DFT results

[hybrid DFT (HSE06)] a Ge dangling bond (backed by three Ge) with B in place of the Ge near the interface of Al2O3 on Ge(001), 0.5 Å into the Ge from interface 2, the lower (001) face of Ge against Al2O3 (remark: one site in one model): net spin moment (charge state 0) = 0.00 μB, length of the B atom's shortest bond, to Ge (charge state 0) = 2.069 Å, intrinsic atomic orbital (IAO) charge of the B atom (charge state 0) = -0.31 e
[hybrid DFT (HSE06)] substitutional nitrogen (N_O) near the interface in an amorphous Al2O3-on-InGa3Zn2O8 stack, both layers amorphous, 5.2 Å into the amorphous Al2O3 from interface 1, at a site bonded to 4 Al (remark: one site in one model): net spin moment (charge state +4) = 1 μB, length of the N atom's shortest bond, to O (charge state +4) = 1.133 Å, intrinsic atomic orbital (IAO) charge of the N atom (charge state +4) = 0.18 e, largest Hirshfeld spin of one atom, on N (charge state +4) = 0.49 μB
[hybrid DFT (HSE06)] complex of one oxygen vacancy and 2 hydrogen atoms near the interface of GeO2 on Ge(001), 0.4 Å into the amorphous GeO2 from interface 1 (remark: one site in one model): net spin moment (charge state +2) = 0.00 μB
[hybrid DFT (HSE06)] O-decorated V_N near the interface between Si3N4 and the polar GaN surfaces, 1.5 Å into the amorphous Si3N4 from interface 1, the Ga face, (0001), of GaN against Si3N4 (remark: one site in one model; the defect moves or rebonds away from this site): net spin moment (charge state +1) = 0.00 μB, length of the O atom's shortest bond, to Si (charge state +1) = 1.587 Å, intrinsic atomic orbital (IAO) charge of the O atom (charge state +1) = -0.86 e
[hybrid DFT (HSE06)] regular Si atom (as a self-trapping site) near the interface of amorphous SiO2 on amorphous InGaZnO4 (model 2), 5.5 Å into the amorphous SiO2 from interface 1, at a site bonded to 4 O (remark: one site in one model): net spin moment (charge state 0) = 0.00 μB
[hybrid DFT (HSE06)] H_i near the Al2O3/4H-SiC(0001) interface, 2.4 Å into the amorphous Al2O3 from interface 2, the C face, (000-1), of 4H-SiC against Al2O3, bonded to 1 O at charge +1, bonded to 2 Al at charge -1 (remark: one site in one model; its depth differs with its charge): net spin moment (charge state -1) = 0.00 μB, length of the H atom's shortest bond, to Al (charge state -1) = 1.768 Å, intrinsic atomic orbital (IAO) charge of the H atom (charge state -1) = -0.28 e
[hybrid DFT (HSE06)] silicon vacancy close to the interface between a SiO2 overlayer and 4H-SiC(1-100), 2.1 Å into the 4H-SiC from interface 2, at a site bonded to 4 C (remark: one site in one model; the defect moves or rebonds away from this site): net spin moment (charge state +1) = 1 μB, shortest distance across the vacancy, C-C (charge state +1) = 1.53 Å, largest Hirshfeld spin of one atom, on C (charge state +1) = 0.45 μB
[hybrid DFT (HSE06)] Si dangling bond (backed by three O) with added F near the interface of nitrided SiO2 on Si(110), 6.1 Å into the amorphous SiO2 from interface 1 (remark: one site in one model): net spin moment (charge state 0) = 0.00 μB, length of the F atom's shortest bond, to Si (charge state 0) = 1.577 Å, intrinsic atomic orbital (IAO) charge of the F atom (charge state 0) = -0.54 e
[hybrid DFT (HSE06)] an O vacancy with added 2 H near the interface of amorphous Al2O3 on β-Ga2O3(-201), 3.3 Å into the β-Ga2O3 from interface 1 (remark: one site in one model; its depth differs with its charge): net spin moment (charge state +2) = 0.00 μB
[hybrid DFT (HSE06)] O vacancy with added 2 H near the interface of La-doped HfO2/SiO2 on Si(001), 0.2 Å into the amorphous HfO2 from interface 2, the first interface of SiO2 with HfO2 (remark: one site in one model): net spin moment (charge state +2) = 0.00 μB
[hybrid DFT (HSE06)] O vacancy plus H close to the interface between orthorhombic-phase HfO2(100) and amorphous SiO2, 0.7 Å into the orthorhombic HfO2 from interface 1 (remark: one site in one model): net spin moment (charge state +1) = 0.00 μB, length of the H atom's shortest bond, to Hf (charge state +1) = 1.981 Å, intrinsic atomic orbital (IAO) charge of the H atom (charge state +1) = -0.33 e
[hybrid DFT (HSE06)] V_GaH_2 complex near the Al2O3/GaN(0001) interface, 0.8 Å into the GaN from interface 1, the Ga face, (0001), of GaN against Al2O3 (remark: one site in one model): net spin moment (charge state +3) = 2 μB, largest Hirshfeld spin of one atom, on N (charge state +3) = 0.85 μB
[hybrid DFT (HSE06)] threefold-coordinated P bonded to two N and one O, in place of a Si dangling bond, near the Si2N2O/Si(001) interface, 3.4 Å into the amorphous Si2N2O from interface 2 (remark: one site in one model): net spin moment (charge state -1) = 1 μB, length of the P atom's shortest bond, to N (charge state -1) = 1.711 Å, intrinsic atomic orbital (IAO) charge of the P atom (charge state -1) = 0.68 e, largest Hirshfeld spin of one atom, on P (charge state -1) = 0.59 μB
[hybrid DFT (HSE06)] O_i near the Al2SiO5/GaN(0001) interface, 3.1 Å into the amorphous Al2SiO5 from interface 2, the N face, (000-1), of GaN against Al2SiO5, bonded to 1 Al + 1 O at charge +1, bonded to 1 Al + 1 Si at charge -2 (remark: one site in one model): net spin moment (charge state +1) = 1 μB, length of the O atom's shortest bond, to O (charge state +1) = 1.301 Å, intrinsic atomic orbital (IAO) charge of the O atom (charge state +1) = -0.12 e, largest Hirshfeld spin of one atom, on O (charge state +1) = 0.55 μB
[hybrid DFT (HSE06)] H atom in an interstitial position near the boundary between orthorhombic HfO2(100) and amorphous Al2O3, 3.5 Å into the amorphous Al2O3 from interface 1, bonded to 1 O at charge +1, bonded to 2 Al at charge -1 (remark: one site in one model): net spin moment (charge state 0) = 1 μB, intrinsic atomic orbital (IAO) charge of the H atom (charge state 0) = 0.04 e, largest Hirshfeld spin of one atom, on H (charge state 0) = 0.41 μB
[hybrid DFT (HSE06)] Sn substituting for In, with F added, near the a-HfO2/a-In2O3 interface, 6.6 Å into the amorphous In2O3 from interface 1 (remark: one site in one model): net spin moment (charge state 0) = 0.00 μB